Computed values

## GaIn5P3As3 (Cm, no. 8), neutral As vacancy (site 2 of 3), supercell of 36 atoms
LC-ωPBE results
maximum local spin moment: 0.176 μ_B

## SnPdScLi (F-43m, no. 216), substitutional Pb on the Sn site, site fraction 1/8
LDA results
calculated widest gap in the density of states around EF: 0.440 eV
calculated electronic gap between occupied and empty levels: 0.440 eV

## Mn2CrSi (P4/mmm, no. 123), (110) slab, 3.9 Å thick layer
MACE-MPA-0 (machine-learned potential) results
E_surf: 1.96 J m⁻²

## SnGa2ZnSr (Imm2, no. 44), (100) slab, 8.9 Å thick layer
HSE06 results
remark: doubtful
near-Fermi-level density of states (DOS, window half-width ≈ 0.2 eV): 0.289 states/eV per atom

## Mo6Nb5Ti (Immm, no. 71), (001) slab, 6.8 Å thick layer
r2SCAN results
calculated energy gap: 0.00 eV

## YZrN2 (R-3m)
PBEsol results
near-Fermi-level density of states (DOS, window half-width ≈ 0.4 eV): 0.220 states/eV per atom

## FeCoPt (I4mm), (110) surface, 9.5 Å film
HSE06 results
magnetization M: 1.92 μB/atom

## CaOBr (C2/m, no. 12), 2D slab, 3 ML
HSE06+D3 results
cleavage energy: 0.16 J m⁻²

## Al2Au2Sr (P4/nmm, no. 129), (100) slab, 4.4 Å thick layer
N12 results
remark: doubtful: it includes the strain energy of another functional's geometry
E_surf: 0.99 J m⁻²

## HfInAgS3 (Cmcm, no. 63), (010) slab, 22.5 Å thick layer
PBEsol results
valence band maximum below the vacuum level: 4.91 eV

## LiTbCu2P2 (C2/m), Cd substituting for Li, 1 in 4
PBEsol results
near-Fermi-level density of states (DOS, window half-width ≈ 0.4 eV): 1.057 states/eV per atom
spin polarisation in the vicinity of the Fermi level: -88.35 %
net magnetic moment of the simulation cell (spin only): 23.3 μ_B
maximum local spin moment: 5.799 μ_B

## Ga3Ni2Co2Hf (P-4m2, no. 115)
LDA results
near-Fermi-level density of states (DOS, window half-width ≈ 0.4 eV): 0.686 states/eV per atom